Calculated properties

At the HSE06-D3//r2SCAN+rVV10 level, TaF₅ on an amorphous Al₂O₃ film surface with [OH] = 7.2 nm⁻² (coverage 0.90 per nm², intact) (remark: not checked against measurements; one small patch, and a learned potential made the glass; counts from the monomer, though the vapour can be largely dimers; the surface is metastable, as it has a lower form; a bond of the surface opens) shows an E_ad (negative values indicate attraction to the surface) of -2.38 eV.
At the RPBE-D3//r2SCAN+rVV10 level, SiHMe3 adsorbed on amorphous SiO2 with 4.1 OH per nm² (coverage 0.69 per nm², intact) (remark: the same calculation in r2SCAN+rVV10 missed its lab check; one small patch, and a learned potential made the glass; the surface is metastable, as it has a lower form) shows an E_ad (negative values indicate attraction to the surface) of -0.67 eV.